First-principles data

Zr5Pb3 (P6_3/mcm) by r2SCAN+rVV10 -> magnetization M 0.00 μB per atom
Rh2NbGa (I4/mmm) by r2SCAN+rVV10 -> mean atomic volume 14.6 Å3/atom
SiSeS (P2_1/c) by r2SCAN+rVV10 -> mass density 3.08 g/cm^3, E_compound − E_competing phases 6 meV/atom, atomisation energy per atom 4.14 eV atom⁻¹ [measured: SiSeS (phase not stated): density 2.67 g/cm³ (orthorhombic, shock-synthesised, X-ray density)]
Zr3Si2(1 1 1) (P4/mbm) by r2SCAN+rVV10 -> work function 4.13 eV
GdRhTe (Pnma) by DFT-r2SCAN -> compression modulus 80 GPa
MnGeI4 (C2/m) by DFT-HSE06 -> theoretical band gap Eg 2.92 eV
Zr4GaN2 (Cmcm) by r2SCAN+rVV10 -> enthalpy of formation -1.42 eV atom⁻¹
CaSbS2Br (C2/m) by r2SCAN+rVV10 -> mass density 3.82 g/cm^3, E_compound − E_competing phases 8 meV/atom, atomisation energy per atom 3.87 eV atom⁻¹
wurtzite InSb (P63mc), interstitial Co by the study of a defect (r2SCAN+rVV10, against HSE06's band edges) -> defect formation energy E_f (EF at midgap, most favorable chemical potentials) 1.79 eV, ΔEf of the interstitial (EF at mid-gap, μ of the pure element) 1.79 eV
Sc2MoO6 (P4_2/mnm) by r2SCAN+rVV10 -> enthalpy of formation -3.12 eV atom⁻¹
Cu7HgIn8Te16 (I-4) by HSEsol -> mean atomic volume 30.3 Å3/atom
Y8TcSi7O28 (P1) by PBE0 -> mass density 4.19 g/cm^3, E_compound − E_competing phases 59 meV/atom
spinel MgRh2O4 (Fd-3m) by DFT-r2SCAN -> mass density 6.26 g/cm^3, E_compound − E_competing phases -8 meV/atom, atomisation energy per atom 4.92 eV atom⁻¹
AgIn3Sb2Te2 (Cmm2) by r2SCAN+rVV10 -> mass density 5.78 g/cm^3, E_compound − E_competing phases 39 meV/atom, atomisation energy per atom 2.94 eV atom⁻¹
Au4SnP10 (R3m) by DFT-r2SCAN -> enthalpy of formation -0.13 eV atom⁻¹
sinoite (disilicon dinitride oxide), Sn(Si) by the study of a defect (r2SCAN, against HSE06's band edges, with one trapped carrier's self-interaction removed) -> defect formation energy E_f (EF at midgap, most favorable chemical potentials) 3.05 eV
TbPdAl (P-62m) by DFT-r2SCAN (remark: 4f moments left out) -> magnetization M 0.00 μB per atom
MgHgZn2S4 (I-42m) by HSE06, on r2SCAN's cells -> derivative of the HSE06 energy gap with respect to ln V -3.67 eV, pressure coefficient of the HSE06 band gap 53.9 meV per GPa
Ca2BN2F (Pnma) by DFT-r2SCAN -> mass density 2.76 g/cm^3, E_compound − E_competing phases -20 meV/atom, atomisation energy per atom 5.57 eV atom⁻¹ [measured: density 2.745 g/cm³ (orthorhombic, from X-ray cell)]
Li2CuP (P6_3/mmc) by r2SCAN+rVV10 -> mass density 3.39 g/cm^3, E_compound − E_competing phases -50 meV/atom, atomisation energy per atom 3.36 eV atom⁻¹, density of states at the Fermi level 0.09 per eV per atom
Ti3TaC4 (Pm-3m) by DFT-r2SCAN -> enthalpy of formation -0.96 eV atom⁻¹
Zr3O3N2 (Cmcm) by DFT-r2SCAN -> mass density 5.06 g/cm^3, E_compound − E_competing phases 7 meV/atom, atomisation energy per atom 7.30 eV atom⁻¹
Sn2OI2 (C2/m) by DFT-HSE06 -> mean atomic volume 33.5 Å3/atom
Ag2CdSiTe4 (I-4) by r2SCAN+rVV10 -> magnetization M 0.00 μB per atom
PtGaSn (P4/nmm) by r2SCAN+rVV10 -> magnetization M 0.00 μB per atom
Bi2SiO5 (Cmc21) by DFT-r2SCAN -> ion-clamped dielectric constant (r²SCAN) 4.60
RbYTe2(10-10) (P6_3/mmc) by r2SCAN+rVV10 -> VBM depth below vacuum 4.34 eV
Ge4SeS3 (P-1), (-112) surface by r2SCAN+D4 -> surface energy 0.32 J/m²
Li3SbO4 (P2/c) by DFT-r2SCAN -> mass density 4.55 g/cm^3, E_compound − E_competing phases -42 meV/atom, atomisation energy per atom 4.35 eV atom⁻¹
TiTaN2 (P4/mmm) by DFT-r2SCAN -> mass density 10.56 g/cm^3, E_compound − E_competing phases 154 meV/atom, atomisation energy per atom 7.05 eV atom⁻¹, density of states at the Fermi level 0.42 per eV per atom
RbCu2TaSe4 (Ama2) by DFT-r2SCAN -> ion-clamped dielectric constant (r²SCAN) 5.20
Ti3Sn5S12(1 0 -2) (Pm) by r2SCAN+rVV10 (remark: may be polar) -> surface energy 0.36 J/m²